Calculated properties

When Rb2ZnH4 [I4/mmm] is calculated with AM05, the lowest optical phonon at the zone centre (negative if imaginary) is -291.3 cm⁻¹.
When CdN6 [C2] is calculated with PET-OMat-S (machine-learned potential), the lowest optical phonon at the zone centre (negative if imaginary) is 54.80 cm⁻¹.
When InPS₃ [No. 12] is calculated with PET-OMAD-S+D3(BJ) (machine-learned potential), the lowest optical phonon at the zone centre (negative if imaginary) is -153.6 cm⁻¹.
When MgZn₃O₄ [No. 115] (on the lattice of CdZn3O4) is calculated with vdW-DF2, the lowest optical phonon at the zone centre (negative if imaginary) is 103.0 cm⁻¹.
We ran DFT (PBEsol) on Ti2Zn2NiCuAl2 [P-4m2] and found that its lowest optical phonon at the zone centre (negative if imaginary) is 54.68 cm⁻¹, its resistivity from phonons at 300 K (in the basal plane) is 48.00 μΩ cm, its resistivity from phonons at 300 K (along c) is 47.00 μΩ cm, its electron-phonon coupling constant λ is 0.593 and its electrons' mean free path at 300 K is 3.163 nm.
When HfSnPt₂Se₈ [No. 10] (+2.4% uniaxial strain along [100]) is calculated with MACE-MPA-0+D3(BJ) (machine-learned potential), the lowest optical phonon at the zone centre (negative if imaginary) is -47.44 cm⁻¹.
We ran r2SCAN meta-GGA on BaZrN₂ [No. 129] (at 8 GPa) and found that its lowest optical phonon at the zone centre (negative if imaginary) is 86.68 cm⁻¹, its mean electronic relative permittivity is 6.970 and its long-wavelength refractive index (mean over directions) is 2.640.
We ran r2SCAN meta-GGA on Cd₄HgZnSe₆ [No. 156] and found that its lowest optical phonon at the zone centre (negative if imaginary) is 18.29 cm⁻¹.
When SrSiAs₂ [No. 122] is calculated with DFT (PBEsol), the lowest optical phonon at the zone centre (negative if imaginary) is 68.70 cm⁻¹.
We ran r2SCAN meta-GGA on BaCuSn₃ [No. 107] (-0.5% biaxial strain in the (100) plane) and found that its lowest optical phonon at the zone centre (negative if imaginary) is 67.54 cm⁻¹.
We ran PET-OMat-S (machine-learned potential) on SrPbWMoO8 [I-4] (on the lattice of BaSrWMoO8) and found that its lowest optical phonon at the zone centre (negative if imaginary) is 24.72 cm⁻¹.
We ran DFT (PBEsol) on Sc₃C₂ [No. 166] (on the lattice of Sc3N2) and found that its lowest optical phonon at the zone centre (negative if imaginary) is 142.8 cm⁻¹.
We ran r2SCAN meta-GGA on K₂HfTeO₆ [No. 225] (-2.4% uniaxial strain along [001]) and found that its lowest optical phonon at the zone centre (negative if imaginary) is 124.6 cm⁻¹, its mean electronic relative permittivity is 3.826, its long-wavelength refractive index (mean over directions) is 1.956 and its birefringence (extraordinary less ordinary index) is -0.009.
When Li₂PtO₃ [No. 12] (+0.75% uniaxial strain along [100]) is calculated with r2SCAN meta-GGA, the lowest optical phonon at the zone centre (negative if imaginary) is 142.0 cm⁻¹, the mean electronic relative permittivity is 5.051 and the long-wavelength refractive index (mean over directions) is 2.247.
We ran Stillinger-Weber (force field) on Cd₃Zn₂Te₅ [No. 119] and found that its lowest optical phonon at the zone centre (negative if imaginary) is 37.10 cm⁻¹.
When Al₅N₂P₃ [No. 160] (on the lattice of Al5N2As3) is calculated with r2SCAN meta-GGA, the lowest optical phonon at the zone centre (negative if imaginary) is 85.21 cm⁻¹.